Calculated properties

crystal  space group  case  method  remark  result
bare Mo(110) surface  -  MoO2Cl2 adsorbed on a full inhibitor layer of hexanethiol (bound by HexSH → C6H13* + S* + ½ H2; 2.6 per nm²), less one molecule per cell,, 1.54 nm² cell  rev-vdW-DF2//r2SCAN+rVV10  not checked against measurements; the inhibitors move aside, over an unknown barrier  molecular adsorption energy (negative if bound) -4.15 eV
amorphous Ga2O3  -  Ga atom (neighbours O at 1.85, 1.88, 1.89, 1.92 and 2.22 Å; nearest metal Ga at 2.80 Å; 4.99 Å from the defect) at an O vacancy (charge +1; the missing O was bonded to 3 Ga; nearest metals Ga at 1.6 Å, Ga at 2.8 Å, Ga at 2.9 Å, Ga at 3.2 Å and Ga at 3.3 Å)  LAK on r2SCAN geometries  not checked against measurements; a learned potential made the glass; the isotropic part lacks core polarization; this form is never the stable one in HSE06  ⁶⁹Ga Fermi-contact hyperfine constant 73.0 MHz; ⁶⁹Ga principal hyperfine coupling (smallest in magnitude) 70.5 MHz; ⁶⁹Ga HFC tensor principal value of intermediate magnitude 70.8 MHz; largest-magnitude principal value of the ⁶⁹Ga hyperfine tensor 77.9 MHz
alpha-alumina  R-3c  substitutional platinum impurity at the aluminum site  DD-RSH-CAM  spin-orbit coupling matters here, and is left out; less sure for a partly filled d or f shell; the host's gap may be too wide  (1+/0) charge transition level above the VBM 5.06 eV; (1+/0) charge transition level below the CBM 4.92 eV; (0/1−) charge transition level above the VBM 5.67 eV; (0/1−) charge transition level below the CBM 4.31 eV
gaseous Al(NEtMe)2  -  name: bis(ethylmethylamido)aluminium  binary-encounter-Bethe (BEB) theory on Hartree-Fock orbitals with an ωB97M-V threshold  not checked against measurements  peak electron-impact total ionization cross section (TICS) 23.7 Å²; E(σ_max) for electron-impact ionization 73 eV
cobalt monosilicide  P2₁3  Ge randomly substituted for Si, 3.1 per 100 lattice sites, or 6% of the Si sites  PBEsol  -  crystal density 7.01 g/cm3; ΔV/V_0 vs. the defect-free crystal with equal site count (uncertainty ≥ 0.5 percentage points) 0.8 %
amorphous In-Ga-Zn oxide (In:Ga:Zn = 4:2:3)  -  H atom (neighbours Zn at 1.80 Å (which has 4 O), In at 2.04 Å (5 O); nearest O at 2.31 and 2.46 Å) at interstitial H (charge 0; as H on metal; nearest metals Zn at 1.8 Å, In at 2.0 Å, Zn at 3.1 Å, In at 3.1 Å and Zn at 3.1 Å)  r2SCAN  a learned potential made the glass; the structure isn't a minimum in HSE06; this form is never the stable one in HSE06  ¹H isotropic hyperfine parameter a 595 MHz; smallest-magnitude principal value of the ¹H hyperfine tensor 592 MHz; ¹H hyperfine coupling tensor principal component (intermediate in magnitude) 593 MHz; ¹H hyperfine coupling tensor principal component (largest in magnitude) 599 MHz
SiH3(NMe2) adsorbed on fluorinated wurtzite ZnO(10-10), with 11.9 F per nm²  -  coverage 0.75 per nm², intact  rev-vdW-DF2//r2SCAN+rVV10  not checked against measurements; the surface is metastable, as it has a lower form; at best metastable, as a reacted form is lower in r2SCAN+rVV10; a bond of the surface opens  adsorption energy, negative when adsorption is favourable -1.25 eV
theta-CuGa₂  -  r2SCAN structure  r2SCAN+SOC + Boltzmann transport with a constant relaxation time  the same calculation in r2SCAN missed its lab check on Hall coefficients for a constant mean free path; a component's sign depends on the scattering that is assumed  ordinary low-field Hall coefficient R_H for B ∥ a at 295 K (negative for electrons) -0.529 ×10⁻¹⁰ m³/C; ordinary part of the weak-field Hall coefficient at 295 K for H//c (R_H < 0 if electron-like) 0.156 ×10⁻¹⁰ m³/C; orientation-averaged normal Hall coefficient at 295 K (low field, negative for n-type conduction) -0.301 ×10⁻¹⁰ m³/C
monoclinic hafnium oxide  -  substitutional mercury impurity at the hafnium site, net spin 1 μB at charge -3 and 0 μB at charge -4, in a metastable form at charge -3  HISS  one charge is never the lowest (negative U); it has rearranged away from the named sites; the host also self-traps holes; such values missed their lab check  vertical emission energy for radiative capture of a hole by the defect in charge state -4 3.14 eV; vertical optical transition energy for hole ionization at q = -3 6.28 eV
vitreous SiO₂  -  reaction Si-O + NH3 → Si-NH2 + H-O of one molecule with one Si-O bond, at one 1.63 Å bond picked for a low transition state, with the attacked Si bonded to 4 O, and the leaving O to 2 Si at an angle of 143° to the bond  r2SCAN+rVV10  not checked against measurements; a learned potential made the glass; other bonds change too  E(pre-reaction complex) − E(empty glass) − E(free molecule) -0.62 eV
free pair of neutral silicon and germanium atoms  -  lowest electronic state found, relative to the separate atoms  scalar-relativistic CCSD(T)  not checked against measurements  E_int at R = 0.2 Å 8531.3 eV; E_int at R = 0.25 Å 5341.1 eV; E_int at R = 0.3 Å 3484.6 eV; E_int at R = 0.35 Å 2348.6 eV; E_int at R = 0.4 Å 1642.3 eV; E_int at R = 0.45 Å 1190.3 eV
a-InGaO (In:Ga = 1:1)  -  Ga atom (bonded to 4 O; 3.48 Å from the defect) at an O vacancy holding one H (charge -1; as H on metal; the missing O was bonded to 3 In; nearest metals In at 1.7 Å, In at 1.9 Å, In at 2.4 Å, Ga at 3.4 Å and In at 3.4 Å)  HSE06 on r2SCAN geometries  such values missed their lab check; a learned potential made the glass; metals trap two of the electrons, and in HSE06 such forms are almost never as stable as charge +1  quadrupole interaction constant C_Q of the ⁷¹Ga nucleus 22.4 MHz
Nb  Im-3m  free-standing 0.75 nm diameter [111] nanowire, 7 atoms per repeat  RPBE on rescaled r2SCAN geometries  not checked against measurements  formation energy per atom relative to the parent bulk crystal at 0 K 1.288 eV per atom; surface excess energy based on nominal area at 0 K 2.10 J m⁻²
organosilicate glass (SiCOH) with one methyl group to each Si (modelled as Si22C22O33H66)  -  reaction Si-CH3 + HCl → Si-Cl + CH4 of one molecule with one Si-CH3 bond, at one 1.85 Å bond picked for a low transition state, with the attacked Si bonded to 2 O and 2 C, and the leaving C to 3 H and 1 Si at angles of 111°, 111° and 113° to the bond  r2SCAN+rVV10  barely checked against measurements; the glass is a bond-switching model; probably about 0.2 eV too low, to judge by coupled cluster on molecules  energy of the transition state with respect to the separated reactants (free molecule and glass) 1.15 eV; barrier to reaction from the molecule's energetically most favourable state beside the bond 1.50 eV
the gas-phase dissociative ionization e⁻ + SiF2I → SiFI + F⁺ + 2 e⁻  -  -  PBE0-D3(BJ)//ωB97X-D3(BJ)  not checked against measurements  thermochemical onset at 0 K 22.09 eV
OH/H-terminated GaAs(110), with one OH per surface Ga and one H per surface As  -  reaction O-H* + Hf(NMe2)4 → O-Hf(NMe2)3* + HNMe2 (first ligand exchange), 1.35 nm² cell  r2SCAN+rVV10  -  d(H–N) at the TS (bond formed) 1.52 angstrom; d(Hf–O) at the TS (bond formed) 2.29 angstrom; d(O–H) at the TS (bond cleaved) 1.07 angstrom; d(Hf–N) at the TS (bond cleaved) 2.20 angstrom; lower bound on the imaginary frequency of the transition state 174 cm⁻¹
an O vacancy near the interface of amorphous HfO2 on amorphous InGa3Zn2O8  -  0.7 Å into the amorphous InGa3Zn2O8 from interface 1, at a site bonded to 1 Ga + 1 Hf + 1 Zn  HSE06  one site in one model; a metastable level; the glass itself may hold the carrier; includes a wider rearrangement of the stack; not converged with the cell's size; this method missed its lab check  defect level (+1/0) above E_V of a-InGa₃Zn₂O₈ 2.33 eV; CTL (+1/0) depth below the a-InGa₃Zn₂O₈ CBM 0.53 eV; defect level (+1/0) above E_V of a-HfO₂ 1.79 eV; CTL (+1/0) depth below the a-HfO₂ CBM 3.76 eV
gaseous PH2(SiH3)⁻  -  doublet, anion of: (silyl)phosphine  ωB97X-D3(BJ)  the ion is at best metastable  q_Hirshfeld(P) -0.32 e; q_Hirshfeld of each terminal H on the central P -0.05 e; Hirshfeld (stockholder) charge q on the silyl ligand -0.58 e; Hirshfeld N_α − N_β for the P atom 0.35; Hirshfeld spin on each terminal H bound directly to the central P 0.01; Hirshfeld-partitioned spin population of the silyl substituent 0.62
C54-TiSi₂(001)/Cl (3.4 nm⁻²)/C54-TiSi₂(001) junction  -  listed from the bottom up, close-packed rows parallel, with a the shortest axis and c the longest  r2SCAN  an idealized interface  Bader charge transfer per unit area, Cl (positive when the Cl donates electrons) -2.7 e/nm²
aqueous cleavage of the Si-O bond of Si(OH)2-O in the ring Si(OH)2O(Si(OH)2O) (a cluster model of strained SiO2) by OH⁻  -  3 further explicit waters, etchant at 1 mol/L, associative path  ωB97M-V/SMD//B3LYP-D4  this method missed its lab check  electronic energy of the reactant complex relative to the isolated reactants -124.2 kJ mol⁻¹; electronic energy of TS1 (Si–O bond formation and 2 H transfers) relative to the separated reactants -69.3 kJ mol⁻¹; E_el(adduct intermediate) − E_el(separated reactants) -149.2 kJ mol⁻¹; E_el(TS2, Si–O cleavage) − E_el(separated reactants) -145.7 kJ mol⁻¹; electronic energy ΔE of the product complex referenced to the free reactants -194.4 kJ mol⁻¹
Er-doped polar orthorhombic ZrO₂ (Pca2₁) with Er on 6.25% of cation sites and charge-compensating vacancies on 1.56% of O sites  -  (111) film at 0% biaxial strain, one quasi-random Zr30Er2O63 cell, single domain, axis 1 the long one and 3 along the polarization as counted from fluorite  LDA  not checked against measurements  piezoelectric charge constant d33,f of a clamped film, perpendicular to the film plane -1.16 pm/V
[MoF₂(OH)₂(H₂O)₂] dissolved in water  -  distorted octahedral, triplet  ωB97M-V/SMD//B3LYP-D4 with no outer waters  -  HOMO energy -8.467 eV; orbital energy of the possibly diffuse LUMO 0.223 eV; solvation energy ΔE_solv in implicit solvent -198.7 kJ mol⁻¹; dipole moment μ 16.32 D
Ta(CH₃C(CH₂)(CH₃)N)* → Ta* + CH₃C(CH₂)(CH₃)N* on the Al-terminated Al₃Ta(110) surface  -  -  harmonic transition-state theory on r2SCAN+rVV10//rev-vdW-DF2  the same calculation in rev-vdW-DF2 missed its lab check on barriers; the surface itself rearranges  log10 k_fwd (s⁻¹) at 200 °C -10.8; log10 k_fwd (s⁻¹) at 300 °C -6.7; log10 k_fwd (s⁻¹) at 400 °C -3.8; log10 of the backward rate constant in site⁻¹ s⁻¹ at 300 °C and unit coverages 3.8
OSG network (SiCOH) of composition Si₂₇C₁₈O₄₅H₅₄ with 1.5 silicon atoms per CH3 group  -  one H2O molecule  transition-state theory on r2SCAN+rVV10  not checked against measurements; the glass is a bond-switching model; uncertain by an order of magnitude or more; a real film may be far more permeable; in some cells a lower path may be missing, or the top is approximate, as no saddle converged  log10 permeability in mol/(m s Pa) at 200 °C (dilute-gas limit, median of 5 cells) -13.8; log10 permeability in mol/(m s Pa) at 400 °C (dilute-gas limit, median of 5 cells) -14.0
bare, unpassivated (110) NiAl  -  surface Al atom (bonded to 6 Ni and 4 Al, and to Cl of the adsorbate; level with the adsorbate-free surface's top heavy atom) beside adsorbed atomic Cl, coverage 1.08 per nm²  r2SCAN ΔSCF on r2SCAN+rVV10 geometries  its lab check passed, but had no case like this  binding energy offset of the aluminum 2p3/2 photoemission peak from the substrate's own peak 0.45 eV; Al 2p3/2 initial-state shift vs. the substrate line 0.57 eV; ΔBE_final(Al 2p3/2) vs. substrate peak -0.12 eV
Si(100)-(2×1):H with H–Si–Si–H dimers  -  C atom (in C5H5Ru; bonded to H, 2 C and Ru; one of 5 alike) of the adsorbed product of the step Si-H* + RuCp2 → Si-Ru(C5H5)* + CpH, coverage 0.85 per nm²  PBEsol ΔSCF on r2SCAN+rVV10 geometries  its lab check passed, but had no case like this; the product may have lower forms; less sure, as electrons probably drifted into a level that the hole pulls down  C 1s XPS peak position on a binding-energy scale zeroed at the adsorbate-free surface's vacuum level and calibrated with one measured line 289.74 eV
Al2O3 on GaN(0001)  -  model's 12 N atoms bonded to three Ga and one Al in the GaN in a stack  PBEsol on HSE06 geometries  atoms' shifts narrowly missed their lab check; one small model of the interface; the glass has partly ordered  mean initial-state N 1s binding energy shift relative to the average in the GaN interior -0.25 eV; minimum initial-state ΔBE(N 1s) vs. mean line in the GaN interior -0.38 eV; highest initial-state N 1s binding-energy shift ΔE_B, measured from the mean peak position inside the GaN -0.01 eV
gas-phase reaction [VCl4]2 → 2 VCl4  -  -  PBE0-D3(BJ)  not checked against measurements; a ground state's spin is unsure; the dimer is a loose pair  ΔH_298K of dissociation 12.7 kJ mol⁻¹; entropy of reaction at 298 K and 1 bar 149 J/(mol K)
low-density amorphous InGaZnO₄ (4.75 g/cm³)  -  Ga atom (bonded to 4 O; 3.99 Å from the defect) at interstitial H (charge -1; as H on metal; nearest metals Zn at 1.6 Å, Zn at 1.7 Å, Ga at 3.7 Å, In at 3.8 Å and Zn at 3.9 Å)  HSE06 on r2SCAN geometries  such values missed their lab check; a learned potential made the glass; usually not the lowest form at this charge; includes a lasting rearrangement of the glass  quadrupole interaction constant C_Q of the ⁷¹Ga nucleus 31.6 MHz
SiCl₂/hydroxylated anatase TiO₂(001), terminal OH density 4.7 nm⁻²  -  coverage 0.78 per nm², intact  r2SCAN+rVV10  the gap nearly closes, so it's sensitive to the cell and method; the real surface's reconstruction is left out; a bond of the surface opens  shortest Si(adsorbate)-O(surface) bond length 1.63 angstrom; largest adsorption-induced change in Si-Cl bond length -0.049 angstrom
wurtzite-type Zn₀.₆₇Mg₀.₃₃O containing Ce at 2.08% of cation sites and charge-balancing cation vacancies at 2.08% of cation sites  -  stress-free, one quasi-random Zn30Mg16CeO48 cell  LDA  not checked against measurements  kt2 (electromechanical coupling) 13.4 %
ferroelectric lithium niobate  R3c  substitutional yttrium impurity at the lithium site, with the pure elements as reservoirs  HSE06  a hybrid suits this metal reservoir poorly; not checked against measurements  formation energy with the Fermi level at midgap -4.76 eV; favored charge state for the Fermi level at the gap center 2 e; formation energy in the +2 charge state with the Fermi level at the valence band maximum -9.99 eV; formation energy in the +1 charge state with the Fermi level at the valence band maximum -5.45 eV